Computed values

| Crystal | Case | Theory | Smallest WBI between V and a bonded F atom | Maximum V–F Wiberg bond index | Wiberg index of the vanadium–oxo bond | Bond order between vanadium and coordinated OH⁻ from Wiberg analysis |
|---|---|---|---|---|---|---|
| VOF2(OH)2²⁻ (aq) | distorted trigonal bipyramidal, doublet | ωB97M-V/SMD//B3LYP-D4 with no outer waters | 0.42 | 0.44 | 1.74 | 0.59 |